Crystal  Symmetry  Case  Theory  Remark  Result  observed
OH-terminated β-Ga<sub>2</sub>O<sub>3</sub>(010) with 5.8 terminal OH/nm² plus 5.8 bridging OH/nm²  -  reaction O-H* + InCl3 → O-InCl2* + HCl (first ligand exchange), 1.37 nm² cell  r2SCAN+rVV10  this method missed its lab check on barriers; no saddle was found  activation barrier from the adsorbed state 2.45 eV  -
freestanding HfO<sub>2</sub> membrane with (110) faces and 4 cation layers, derived from the centrosymmetric Pbcn polymorph  -  indexed on a 4.9 × 5.7 × 5.2 Å cell, with 2 H2O taken up on each face per 39 Å² cell  r2SCAN+rVV10  not checked against measurements  ΔE vs. bulk m-phase (P21/c) and free H<sub>2</sub>O at 0 K 143.3 meV per cation; energy of the uncleaved crystal above the bulk monoclinic phase (space group P21/c) 120.4 meV per cation  -
O<sub>3</sub> adsorbed on α-cristobalite SiO<sub>2</sub>(101) with a mixed termination of 2.4 trimethylsiloxy and 2.4 OH nm⁻²  -  coverage 0.61 per nm², intact  RPBE-D3//r2SCAN+rVV10  not checked against measurements; one of several forms of this termination; at best metastable, as a reacted form is lower in r2SCAN+rVV10  adsorption energy (negative if bound) -0.23 eV  -
isolated neutral Mo–Os atom pair  -  lowest electronic state found, head-on collision, by centre-of-mass energy  scalar-relativistic CCSD(T)  not checked against measurements  distance of closest approach r<sub>0</sub> at E = 1000 eV 0.718 Å; distance of closest approach r<sub>0</sub> at E = 3000 eV 0.528 Å  -
amorphous Ta<sub>2</sub>O<sub>5</sub> with 4.7 OH/nm²  -  reaction O-H* + MoOCl4 → O-MoCl4(OH)*, 1.27 nm² cell  r2SCAN+rVV10  one patch of a glass that a learned potential made; the slab has a lower form  bond distance of the new H-O bond in the final state 1.01 Å; bond distance of the new Mo-O bond in the final state 1.75 Å  -
aqueous Si(OH)3-CH2SiH3  -  before any attack on the bond shown by the dash  B3LYP-D4/C-PCM  -  internuclear distance of the scissile Si–C bond to the leaving group 1.842 Å  -
gas-phase dissociative ionization e⁻ + AlH2(NMe3) → AlH(NMe3) + H⁺ + 2 e⁻  -  -  ωB97M-V//ωB97X-D3(BJ)  not checked against measurements  thermodynamic energy threshold E<sub>thr</sub> at 0 K 15.83 eV  -
Au_i in amorphous As<sub>2</sub>Se<sub>3</sub>  -  charge +3, Fermi level at mid-gap, mean over cells' lowest sites  HSE06 on r2SCAN geometries  not checked against measurements; a learned potential made the glass; the guest binds to a flaw of the glass in some cells  dissolution energy with respect to a free Au atom -0.98 eV  -
gaseous Ni(C2H5)Cp  -  -  PBE0-D3(BJ)//ωB97X-D3(BJ)  -  relative energy of the triplet state (singlet taken as zero) 1.4 kJ mol⁻¹  -
bare W(110)  -  reaction Ru(EtCp)(dmpd) → Ru(dmpd)* + EtCp* (Ru(EtCp)(dmpd) = (2,4-dimethylpentadienyl)(ethylcyclopentadienyl)ruthenium), 1.13 nm² cell, gas at 10 Pa  transition-state theory on optB88-vdW//r2SCAN+rVV10  r2SCAN+rVV10 missed its lab check on sticking probabilities; a higher saddle may lie on the way; crowded by its periodic images; the saddle may be that of another motion  log10 of the reverse rate constant in s⁻¹ at 250 °C -1.0; log10 of the fraction of impinging molecules that react at 250 °C 0.0  -
Ga-substituted SiGe (F-43m, 3.7% Ga occupancy on the Ge site, 8.7×10²⁰ cm⁻³)  -  ordered alloy, periodic array of neutral dopants, at the undoped r2SCAN lattice, no spin-orbit coupling  r2SCAN  the same calculation in HSE06 missed its lab check  calculated ΔE<sub>g</sub> (undoped host, same hole density, jellium background) 0.019 eV; conductivity effective mass of the undoped host with an equal hole concentration in jellium 0.326 m_e; unscreened plasma energy of the undoped host at the same hole concentration with a jellium background 1.92 eV  -
aqueous conversion of [Cu(C6H4NO2)(H2O)4]⁺ (octahedral, doublet, ligand bound by 1 carboxyl O and 1 ring N) to [Cu(C6H4NO2)(H2O)2]⁺ (square planar, doublet, ligand bound by 1 carboxyl O and 1 ring N)  -  balanced by liquid water; ligand, in any protonation state: picolinate  PBE0-D3(BJ)/SMD//B3LYP-D4 with no outer waters  not checked against measurements  standard-state Gibbs free energy change (25 °C) 6.3 kJ mol⁻¹  -
gaseous RhO2  -  name: rhodium dioxide  B2GP-PLYP-D3(BJ)//ωB97X-D3(BJ)  not checked against measurements; the double hybrid and the other functionals disagree  vertical ionization potential 11.43 eV; adiabatic ionization potential 11.36 eV  -
lone cobalt atom on a free-standing one-layer GaSe membrane with one missing Se atom in the top face  -  where it lands from below  r2SCAN+rVV10  -  electrons lost by Co according to Bader charge analysis 0.23 e; μ_Co (Hirshfeld) 1.19 μ_B; total magnetization 1 μ_B; shortest Co-Se distance 2.26 Å; shortest Co-Ga distance 2.28 Å  -
Hf<sub>0.5</sub>Zr<sub>0.5</sub>O<sub>2</sub>:Ge (polar orthorhombic, Pca2_1) with Ge on 6.25% of cation sites and 3.12% of O sites vacant, the vacancies uncompensated  -  stress-free, one quasi-random Hf15Zr15Ge2O62 cell, single domain, axis 1 the long one and 3 along the polarization as counted from fluorite  LDA  not checked against measurements; functionals disagree widely  e33 piezoelectric coefficient -2.25 C/m²  -
platinum  #225  Pt vacancy at the (111) coherent twin boundary  RPBE on r2SCAN geometries  not checked against measurements  segregation energy at the site closest to the fault plane (negative = bound) 0.059 eV; E<sub>seg</sub> at the most stable site near the fault, negative for binding -0.028 eV  -
adsorbed XeF<sub>2</sub> on a bare monoclinic ZrO<sub>2</sub> (-111) surface  -  coverage 0.75 per nm², intact  RPBE-D3//r2SCAN+rVV10  not checked against measurements; at best metastable, as a reacted form is lower in r2SCAN+rVV10  adsorption energy (negative if bound) -0.59 eV  -
unsupported (01-12) slab of corundum-type α-Al<sub>2</sub>O<sub>3</sub> (space group R-3c) containing 8 cation layers  -  indexed on a 4.8 × 4.8 × 13.0 Å cell, with 1 H2O taken up on each face per 24 Å² cell  PBEsol on r2SCAN+rVV10 geometries  not checked against measurements; sensitive to the arrangement of H  magnitude of the vacuum-level offset between the two faces 0.01 eV  -
InPd  #221  -  RPBE  -  length of lattice vector a 3.340 Å  a = 3.249 Å (B2)
fragmentation of surface-bound MoN(CO)<sub>3</sub> into surface-bound MoN(CO)<sub>2</sub> and CO on the (001) face of beta-Mo<sub>2</sub>N terminated by molybdenum and nitrogen  -  -  RPBE//rev-vdW-DF2  this method puts whole depositions too far uphill  reaction energy at infinite separation of the adsorbed species -0.36 eV  -
zinc(II) oxide  -  H<sub>i</sub>, charge +1, no free-carrier scattering, 1e20 defects/cm³, averaged over directions  r2SCAN + T-matrix and Boltzmann transport  this method missed its lab check on dopants that give free carriers; the defect's scattering is probably a little low; rough, as an atom is too loosely held to be harmonic  lattice thermal conductivity at 300 K with a boundary scattering length of 20 nm 8.94 W/m·K; lattice thermal conductivity at 300 K with a boundary scattering length of 100 nm 15.1 W/m·K; lattice thermal conductivity at 300 K with a boundary scattering length of 1000 nm 21.3 W/m·K  -
gas-phase dissociative ionization e⁻ + InMe2Br → InMe2⁺ + Br + 2 e⁻  -  -  CCSD(T)//ωB97X-D3(BJ)  not checked against measurements  thermodynamic energy threshold E<sub>thr</sub> at 0 K 9.65 eV  -
organosilicate glass (SiCOH) with one methyl group to each Si (modelled as Si22C22O33H66)  -  reaction Si-O + H2 → Si-H + H-O of one molecule with one Si-O bond, at one 1.64 Å bond picked for a low transition state, with the attacked Si bonded to 2 O and 2 C, and the leaving O to 2 Si at an angle of 137° to the bond  r2SCAN+rVV10  the glass is a bond-switching model  zero-point contribution to the precursor-state energy (referenced to the gas-phase molecule and pristine glass) 0.07 eV; ΔE<sub>ZPE</sub> at the TS (vs. free gas + empty glass) 0.11 eV; ZPE(products) − ZPE(free reactant molecule) − ZPE(empty glass) 0.24 eV  -
germanium  -  Rh<sub>Ge</sub>  r2SCAN  -  rhodium Bader net charge at a total defect charge of +1 -0.45 e; rhodium Bader net charge at a total defect charge of 0 -0.51 e; rhodium Bader net charge at a total defect charge of -1 -0.56 e  -
bare 4H-SiC(11-20)  -  etch step CH3F(g) → CH3 (on 1 Si) + F (on 1 Si) (CH3F breaking its C-F bond), 1.07 nm² cell  RPBE//r2SCAN+rVV10  not checked against measurements; a lower path may exist; a spin crossing wasn't calculated  intrinsic activation energy (relative to the adsorbed reactant) 0.56 eV; transition-state energy relative to the separated reactants 0.45 eV  -
non-crystalline In-Ga oxide of metal composition In:Ga = 1:1  -  O atom (bonded to 1 In and 2 Ga at 1.83 to 2.22 Å), defect-free, quenched sample 3  r2SCAN with semicore states  such values missed their lab check; a learned potential made the glass  ¹⁷O NMR quadrupolar coupling parameter C_Q 5.76 MHz  -
aqueous cleavage of the Si-H bond of Si(SiH3)3-H (a cluster model of silicon) by HF2⁻ with NH4⁺  -  3 further explicit waters, etchant at 1 mol/L, its parts already together, associative path  LC-ωPBE-D3(BJ)/SMD//B3LYP-D4  this method missed its lab check  Gibbs energy of activation at 25 °C taken as the largest increase from the reactants or any preceding minimum 91.5 kJ mol⁻¹; base-10 logarithm of the per-bond Eyring rate in s⁻¹ at 25 °C and a pre-associated etchant concentration of 1 mol L⁻¹ -3.2  -
gas-phase reaction SiH3(iPr) → SiH2 + C3H8  -  -  PBE0-D3(BJ)  -  enthalpy change of the reaction at 298 K 229.7 kJ mol⁻¹; reaction entropy at a temperature of 298 K and a pressure of 1 bar 149 J/(mol K)  -
N occupying the oxygen site in amorphous 3:2:1 In-Ga-Zn oxide  -  at an O site originally bonded to Zn at 2.01 Å, In at 2.04 Å, In at 2.10 Å  HSE06 (relaxed in HSE06)  a learned potential made the glass; not checked against measurements, and a related check on crystals missed; one site in one model  (0/+1) charge transition level below the CBM 0.61 eV; (−1/0) charge transition level below the CBM 1.01 eV; (−1/+1) charge transition level above the VBM 1.48 eV; (0/+1) charge transition level above the VBM 1.67 eV; (−1/0) charge transition level above the VBM 1.28 eV  -
gaseous COF2  -  name: carbonyl fluoride  ωB97M-V//ωB97X-D3(BJ)  -  C 2p AO contribution to the excess-electron MO (optimized anion) 27 %; O 2p AO contribution to the excess-electron MO (optimized anion) 25 %; C 2s AO contribution to the excess-electron MO (optimized anion) 21 %; F 2p AO contribution to the excess-electron MO (optimized anion) 16 %; proportion of the added electron's orbital lying outside the occupied shells of the free atoms at the optimized anion geometry 10 %; RMS radius of the excess-electron orbital in the relaxed anion 1.5 Å  -
isolated neutral F–In atom pair  -  lowest electronic state found, head-on collision, by centre-of-mass energy  scalar-relativistic ωB97M-V  not checked against measurements  distance of closest approach r<sub>0</sub> at E = 1 eV 1.471 Å; distance of closest approach r<sub>0</sub> at E = 3 eV 1.427 Å; distance of closest approach r<sub>0</sub> at E = 10 eV 1.322 Å; distance of closest approach r<sub>0</sub> at E = 30 eV 1.163 Å; distance of closest approach r<sub>0</sub> at E = 100 eV 0.925 Å; distance of closest approach r<sub>0</sub> at E = 300 eV 0.693 Å  -
CHCHCCHCH adsorbed on Si-terminated HfSi(210) (axes b < c < a)  -  -  rev-vdW-DF2  -  shortest C–Hf bond length between adsorbate and surface 2.18 Å; shortest C–Si bond length between adsorbate and surface 1.90 Å; length of the longest C-H bond within the adsorbed species 1.13 Å; longest intra-adsorbate C-C bond length 1.43 Å  -